Computed values

Task: estimate the PBE+U result for Mg3Zn2CdO6 (P31m).
Answer: calculated widest gap near the Fermi level 1.724 eV and calculated gap between filled and empty levels 1.724 eV

Q: What does HSE06+D3(BJ)-ATM give for Al_Y× in yttrium monoaluminate (Imma, No. 74) (40-atom cell)?
A: The calculated widest gap near the Fermi level is 5.995 eV and the calculated gap between filled and empty levels is 5.995 eV.